Calculated properties

optPBE-vdW predicts that NiSiGe (space group No. 216) has a density of states N(E) averaged over approximately E_F ± 0.2 eV of 0.353 states/eV per atom, a mean Fermi speed of 7.698 10⁵ m/s, a Hill-averaged shear modulus G_H of 33.28 GPa, a Hill-averaged Young's modulus of 90.89 GPa, an elastic stiffness coefficient c11 of 148.1 GPa and an elastic stiffness coefficient c12 of 94.97 GPa.
AM05 gives Sc2CuAl (space group P4/mmm) a density of states N(E) averaged over approximately E_F ± 0.2 eV of 0.691 states/eV per atom and a mean Fermi speed of 3.117 10⁵ m/s.
AM05 gives AlZnSn (space group No. 186) a density of states N(E) averaged over approximately E_F ± 0.2 eV of 0.346 states/eV per atom.
BEEF-vdW gives ZrVW (space group No. 74) a density of states N(E) averaged over approximately E_F ± 0.2 eV of 1.228 states/eV per atom.
HSE06 gives MoCuNi2 (space group No. 139) a density of states N(E) averaged over approximately E_F ± 0.2 eV of 0.675 states/eV per atom and a mean Fermi speed of 3.002 10⁵ m/s.
vdW-DF3-opt2 gives YNi3Cu2 (space group No. 191) (+0.75% biaxial strain in the (0001) plane) a density of states N(E) averaged over approximately E_F ± 0.2 eV of 0.689 states/eV per atom, an energy difference ΔE with respect to the unstrained lattice of 0.864 meV atom⁻¹ and an average in-plane stress (tensile positive) of 1.978 GPa.
SCAN gives SnGeP2 (space group No. 122) a density of states N(E) averaged over approximately E_F ± 0.2 eV of 0.214 states/eV per atom.
OFR2 predicts that CuSi2 (space group No. 225) has a density of states N(E) averaged over approximately E_F ± 0.2 eV of 0.349 states/eV per atom and a mean Fermi speed of 11.04 10⁵ m/s.